DFT results

HSE06 predicts that the H_i–S_P pair in cubic gallium phosphide (remark: shallow levels aren't counted) has a most positive stable charge state of 2 e and a lowest stable charge state of 0 e.